We ran r2SCAN on a threefold-coordinated Si atom with one dangling bond and three O neighbours, near the interface between SiO₂ and Si₀.₇₅Ge₀.₂₅(001) strained to the Si lattice (3.6 Å into the amorphous SiO2 from interface 2, total charge 0, reaction: Si• + H2 → Si-H + H) (remark: one path at one site in one model; the products have a lower arrangement; only H's modes are counted; the same calculation in HSE06 missed its lab check) and found that its vibrational zero-point term in the forward activation barrier for ¹H is -0.104 eV, its ΔZPE of the forward barrier for D is -0.073 eV, its ZPVE correction to the reverse reaction barrier with H is -0.061 eV, its ΔZPE‡_rev (D) is -0.043 eV, its change in reaction energy due to zero-point energy, for hydrogen is -0.042 eV and its zero-point energy correction to the reaction energy, with deuterium is -0.030 eV.
When near-interface oxygen vacancy in a-HfO₂/a-In₂O₃ (1.6 Å into the amorphous In2O3 from interface 2, total charge +1, reaction: H in the O vacancy → the vacancy + H on a nearby anion) is calculated with r2SCAN (remark: one path at one site in one model; may include a change elsewhere in the stack; the products have a lower arrangement; only H's modes are counted; not checked against measurements), the vibrational zero-point term in the forward activation barrier for ¹H is -0.038 eV, the ΔZPE of the forward barrier for D is -0.027 eV, the ZPVE correction to the reverse reaction barrier with H is -0.180 eV, the ΔZPE‡_rev (D) is -0.127 eV, the change in reaction energy due to zero-point energy, for hydrogen is 0.142 eV and the zero-point energy correction to the reaction energy, with deuterium is 0.100 eV.